Computed values

Formula & Method & Stretched Ni-O bond length in the TS geometry (bond breaking) [angstrom] & Imaginary frequency of the transition state (magnitude, rigid slab) [cm⁻¹] & Bader charge on the adsorbate in the transition state (net) [e] & E_ZPE(TS) − E_ZPE(IS) [eV] \\
\hline
dissociation of adsorbed Ni(NO) into adsorbed Ni and adsorbed NO on the Al-terminated Ni2Al3(10-11) surface & rev-vdW-DF2 & 2.60 & 185 & -3.84 & -0.01 \\